Computed values

aluminium (Al) [Fm3̄m, #225], Mo diffusion by exchange with a vacancy, occupying the Al lattice site, associated with a missing Al atom; PBEsol on r2SCAN geometries (remark: not checked against measurements); migration barrier in all three dimensions 2.22 eV; highest transition-state energy among the impurity hops, referenced to the ground-state impurity–vacancy complex 2.22 eV; solute–vacancy binding energy (positive = attractive) -0.05 eV
a-InGaZnO (In:Ga:Zn = 4:1:1), O atom (bonded to 1 In, 1 Ga and 1 Zn; 3.76 Å from the defect) at an O vacancy (charge +2; the missing O was bonded to 2 In, 1 Ga and 1 Zn; nearest metals Zn at 2.2 Å, Ga at 2.3 Å, In at 2.5 Å, In at 2.5 Å and Ga at 3.2 Å); r2SCAN (remark: not checked against measurements; a learned potential made the glass; includes a lasting rearrangement of the glass; without the cell's charged background, about 0.2 eV higher per unit of positive charge; with the core hole its sign may differ); initial-state O 1s core-level shift (CLS) from the mean O binding energy in the defect-free film -0.28 eV; initial-state oxygen 1s core-electron binding energy minus that of the same atom without the defect -0.12 eV
monoclinic zirconium(IV) oxide [P2₁/c, #14], substitutional vanadium on the Zr site, charge -2, spin 3/2, about C1 symmetry, nucleus: V with 6 O at 2.05 to 2.30 Å, part of the defect and with the most spin; DD-PBE0 on HSE06 geometries; spin density integrated over the atom's Voronoi cell 2.671 electrons
amorphous Ga-Zn oxide (Ga:Zn = 5:1), Ga atom (with a share of the trapped electrons; neighbours O at 1.87, 1.97 and 2.02 Å; nearest metal Ga at 2.54 Å; 1.38 Å from the defect) at an O vacancy holding one H (charge -1; as H on metal; the missing O was bonded to 2 Ga and 1 Zn; nearest metals Ga at 1.4 Å, Ga at 1.8 Å, Zn at 2.8 Å, Ga at 3.2 Å and Ga at 3.3 Å); r2SCAN (remark: not checked against measurements; a learned potential made the glass; metals trap two of the electrons; without the cell's charged background, about 0.2 eV higher per unit of positive charge; with the core hole its sign may differ); initial-state Ga 1s core-level shift (CLS) from the mean Ga binding energy in the defect-free film 0.26 eV; initial-state gallium 1s core-electron binding energy minus that of the same atom without the defect 0.13 eV
reaction Ir(CH2CHCHCH2)(Cp)* → Ir(Cp)* + CH2CHCHCH2* on Ir(211) precovered with 5.5 H per nm², 1.82 nm² of surface per periodic cell; harmonic transition-state theory on r2SCAN+rVV10//rev-vdW-DF2 (remark: the same calculation in rev-vdW-DF2 missed its lab check on clean surfaces' barriers; may be too fast, as any rise to the separated fragments isn't counted); log10 k_f(200 °C) in s⁻¹ 12.1; log10 k_f(300 °C) in s⁻¹ 12.3; log10 k_f(400 °C) in s⁻¹ 12.4; log10 of the unblocked reaction probability per gas-surface encounter at 300 °C (no blocking by the layer) 0.0
amorphous In-Ga mixed oxide with a molar In-to-Ga ratio of 1:2, O atom (bonded to 3 In and 1 Ga; 2.61 Å from the defect) at an O vacancy holding one H (charge -1; as H on metal; the missing O was bonded to 2 Ga; nearest metals Ga at 1.4 Å, Ga at 1.7 Å, Ga at 2.6 Å, In at 2.9 Å and In at 3.5 Å); HSE06 on r2SCAN geometries (remark: such values missed their lab check; a learned potential made the glass; metals trap two of the electrons, and in HSE06 such forms are almost never as stable as charge +1); ¹⁷O QCC (C_Q) 3.52 MHz
a-InGaZnO (In:Ga:Zn = 1:4:1), O atom (bonded to 1 In, 1 Ga and 1 Zn; 3.41 Å from the defect) at an O vacancy holding one H (charge +1; as H on metal; the missing O was bonded to 1 In, 1 Ga and 1 Zn; nearest metals Ga at 2.1 Å, Zn at 2.1 Å, In at 2.7 Å, Ga at 2.7 Å and Zn at 3.1 Å); LAK on r2SCAN geometries (remark: such values missed their lab check; a learned potential made the glass); ¹⁷O QCC (C_Q) 4.07 MHz
ferroelectric LiNbO3 [R3c], Cu on Nb's site; HSE06 (remark: less sure for a partly filled d or f shell; the host's gap is unsure; this method missed its lab check); transition level (3+/+) above E_v 1.42 eV; transition level (3+/+) below E_c 3.71 eV; transition level (+/2-) above E_v 1.78 eV; transition level (+/2-) below E_c 3.35 eV; triple acceptor level (2-/3-) above E_v 2.11 eV; triple acceptor level (2-/3-) below E_c 3.02 eV
amorphous Ga-Zn mixed oxide with a molar Ga-to-Zn ratio of 1:1, Zn atom (bonded to 4 O; 3.68 Å from the defect) at interstitial H (charge -1; as H on metal; nearest metals Zn at 1.6 Å, Zn at 1.7 Å, Ga at 2.8 Å, Ga at 3.3 Å and Zn at 3.4 Å); HSE06 on r2SCAN geometries (remark: such values missed their lab check; a learned potential made the glass; usually not the lowest form at this charge; includes a lasting rearrangement of the glass); C_Q(⁶⁷Zn) 24.6 MHz
gas-phase dissociative ionization e⁻ + GeCl3(hfac) → GeCl2(hfac) + Cl⁺ + 2 e⁻, hfac: hexafluoroacetylacetonato; B2GP-PLYP-D3(BJ)//ωB97X-D3(BJ) (remark: not checked against measurements); thermochemical reaction threshold ΔE(0 K) 15.84 eV
the reaction CH3NH2* → CH3NH* + H* on Mo/Si-terminated tetragonal MoSi2(110); harmonic transition-state theory on optB88-vdW//rev-vdW-DF2 (remark: the same calculation in rev-vdW-DF2 missed its lab check on barriers); log10 k_f(200 °C) in s⁻¹ -0.3; log10 k_f(300 °C) in s⁻¹ 2.0; log10 k_f(400 °C) in s⁻¹ 3.7; log10 of the backward rate constant in site⁻¹ s⁻¹ at 300 °C and unit coverages 2.0; log10 of the reactive sticking probability at 300 °C -3.3
Ir(CH2CHCH) adsorbed on Si-terminated IrSi(011) (axes b < a < c) precovered with 15.3 Si per nm², 1.57 nm² cell; optB88-vdW//rev-vdW-DF2 (remark: the same calculation in rev-vdW-DF2 missed its lab check on clean surfaces; the surface itself rearranges; the layer is metastable; it binds differently on the clean surface); shift in adsorption energy vs. the clean surface (positive if weaker) -1.86 eV